Computed values

With r2SCAN+rVV10 on rev-vdW-DF2 geometries, we obtain for an ordered monolayer of the amine C8H19N (R-NH2 → RNH2*, R = octyl) on pristine (110) surface of rutile SnO₂ (2.33 molecules per nm², 1 per cell) (remark: this kind of calculation missed its lab check; sensitive to the slab's thickness; such changes were mostly too negative) a work function shift ΔΦ on coating (vacuum-level step, excluding band bending) of -2.26 eV.

With r2SCAN, we obtain for the Hᵢ–v_As pair in GaAs (net spin 0 μB at charge 0 and 1 μB at charge -1, in a metastable form at charge 0 and -1) (remark: one charge is never the lowest (negative U); this method missed its lab check) an acceptor ionization energy (0/−) of 0.94 eV and a (0/−) charge transition level below the CBM of 0.02 eV.